DFT results

formula, space group, system, functional, remark, result
CdAl7, Fm-3m, -, HSE06, doubtful, density of states within about 0.2 eV of the Fermi energy 0.376 states/eV per atom
layered perovskite Sr2MoO4, I4/mmm, -, PBEsol, -, density of states within about 0.2 eV of the Fermi energy 0.357 states/eV per atom
Sc4RuCo, I422, at 2 GPa, HSE06, -, density of states within about 0.2 eV of the Fermi energy 0.656 states/eV per atom
Ga5N2P2Sb, I-4m2, -, r²SCAN, doubtful, density of states within about 0.2 eV of the Fermi energy 0.130 states/eV per atom
MgLaCu2Sb2, P-3m1, -, MS0, -, density of states within about 0.2 eV of the Fermi energy 0.343 states/eV per atom
Hf2Si3C5, I-4m2, -, SCAN, -, density of states within about 0.2 eV of the Fermi energy 0.049 states/eV per atom
Gd3Ni3AlGa2, Amm2, -, PBEsol, -, density of states within about 0.2 eV of the Fermi energy 0.788 states/eV per atom; spin polarization around the Fermi energy -0.96 %; highest spin moment of any atom 6.812 μ_B
Pd2B, P63/mmc, -, SCAN, -, density of states within about 0.2 eV of the Fermi energy 0.492 states/eV per atom
ZrPdSi, P-62m, -, MS0, -, density of states within about 0.2 eV of the Fermi energy 0.394 states/eV per atom; ΔE relative to Pnma 57.42 meV atom⁻¹
WNi2, I4/mmm, cell parameters taken from NbNi2, LDA, -, density of states within about 0.2 eV of the Fermi energy 0.653 states/eV per atom; mean magnitude of the group velocity on the Fermi surface 1.759 10⁵ m/s
La2Cr2CSi2, I4/mmm, at 4 GPa, vdW-DF3-opt2, -, density of states within about 0.2 eV of the Fermi energy 0.894 states/eV per atom
Mn, P63/mmc, at 5 GPa, MS2, -, density of states within about 0.2 eV of the Fermi energy 1.161 states/eV per atom
HfMn2As2, I4/mmm, +1% biaxial strain in the (110) plane, r²SCAN+SOC, -, density of states within about 0.2 eV of the Fermi energy 0.772 states/eV per atom; ΔE vs. the undeformed cell 2.130 meV atom⁻¹; average in-plane stress (σxx + σyy)/2 (tensile > 0) 2.156 GPa
W3Pt, Pm-3n, on the lattice of V3Pt, r²SCAN, doubtful, density of states within about 0.2 eV of the Fermi energy 0.747 states/eV per atom
Cu5Al4, I4/mmm, -2% uniaxial strain along [100], WC, -, density of states within about 0.2 eV of the Fermi energy 0.317 states/eV per atom
NbV5, Cmmm, -1.5% biaxial strain in the (001) plane, r²SCAN, -, density of states within about 0.2 eV of the Fermi energy 1.624 states/eV per atom; ΔE vs. the undeformed cell 5.306 meV atom⁻¹; average in-plane stress (σxx + σyy)/2 (tensile > 0) -4.004 GPa
Y2ScInAs4, I-4m2, -, PBEsol, -, density of states within about 0.2 eV of the Fermi energy 0.187 states/eV per atom
C15 EuRh2, -, -3.6% (001) biaxial strain, PBEsol+U, -, density of states within about 0.2 eV of the Fermi energy 1.369 states/eV per atom; spin polarization around the Fermi energy 44.17 %; highest spin moment of any atom 6.686 μ_B
MnCu2Ga, Fm-3m, started as I4/mmm, rSCAN, -, density of states within about 0.2 eV of the Fermi energy 0.309 states/eV per atom; mean magnitude of the group velocity on the Fermi surface 8.280 10⁵ m/s; spin polarization around the Fermi energy -10.40 %; highest spin moment of any atom 3.866 μ_B
In2Te, P63/mmc, cell parameters taken from In2Se, HSE06, -, density of states within about 0.2 eV of the Fermi energy 0.370 states/eV per atom
Sn4C2TeSe, P-6m2, at 6 GPa, rMS-RPBEl, doubtful, density of states within about 0.2 eV of the Fermi energy 0.372 states/eV per atom
ZrPdGe, P63mc, -, AM05, -, density of states within about 0.2 eV of the Fermi energy 0.292 states/eV per atom; ΔE relative to Pnma 99.84 meV atom⁻¹
Pt2In3, P-3m1, uniaxial strain ∥ [0001]: -3%, WC, -, density of states within about 0.2 eV of the Fermi energy 0.248 states/eV per atom
Mo2ReS4Se2, Cm, +1.5% (001) biaxial strain, r²SCAN+D3(BJ), "doubtful: the average over energy may be far from the value at the Fermi level itself, and can even change the other way", density of states within about 0.2 eV of the Fermi energy 0.541 states/eV per atom
Zr4SnC2Se, P-6m2, -2.25% (0001) biaxial strain, mBEEF, -, density of states within about 0.2 eV of the Fermi energy 0.321 states/eV per atom
Nb2Re7, P-3m1, -, r²SCAN, -, density of states within about 0.2 eV of the Fermi energy 0.750 states/eV per atom
TaV2Ge2, P4/mbm, uniaxial strain ∥ [100]: -1%, LDA, -, density of states within about 0.2 eV of the Fermi energy 0.801 states/eV per atom; ΔE vs. the undeformed cell -1.130 meV atom⁻¹; uniaxial stress (tension positive) 0.062 GPa
RuB, P-6m2, uniaxial strain ∥ [11-20]: +1.6%, optB88-vdW, -, density of states within about 0.2 eV of the Fermi energy 0.306 states/eV per atom; mean magnitude of the group velocity on the Fermi surface 6.188 10⁵ m/s; ΔE vs. the undeformed cell 3.321 meV atom⁻¹; uniaxial stress (tension positive) 6.411 GPa
RePt2SSe5, P3m1, -, BEEF-vdW, doubtful: it relaxed to a cell whose proportions differ from the given one's by over 8%, density of states within about 0.2 eV of the Fermi energy 0.360 states/eV per atom; spin polarization around the Fermi energy 67.98 %; highest spin moment of any atom 0.919 μ_B
WPt2S4Se2, P3m1, -, HSE06, -, density of states within about 0.2 eV of the Fermi energy 0.074 states/eV per atom
delafossite PdCoO2, -, uniaxial strain ∥ [0001]: +1%, LDA, -, density of states within about 0.2 eV of the Fermi energy 0.249 states/eV per atom; mean magnitude of the group velocity on the Fermi surface 3.647 10⁵ m/s
HfGe, Immm, cell parameters taken from TaGe, PBEsol, -, density of states within about 0.2 eV of the Fermi energy 0.863 states/eV per atom; mean magnitude of the group velocity on the Fermi surface 4.029 10⁵ m/s